Computed values

Formula & Space group & Theory & Result \\
\hline
Ga3 Nb1 V4 & Cmmm, no. 65 & r2SCAN & ρ 7.22 g cm⁻³; cohesive energy per atom 4.42 eV/atom; Fermi-level density of states 0.615 per eV per atom \\
YGa3N4 & Cmc21 & r2SCAN & ρ 5.92 g cm⁻³; energy above the lowest-energy combination of other phases 101 meV per atom; cohesive energy per atom 4.85 eV/atom \\
Ag6 Ba1 F24 K4 & I4, no. 79 & r2SCAN & ρ 3.80 g cm⁻³; energy above the lowest-energy combination of other phases 42 meV per atom; cohesive energy per atom 3.16 eV/atom \\
Cr1 O1 Ti3 & Pm$\bar{3}$m, no. 221 & r2SCAN & ρ 5.06 g cm⁻³; energy above the lowest-energy combination of other phases 134 meV per atom; cohesive energy per atom 5.17 eV/atom; Fermi-level density of states 0.87 per eV per atom \\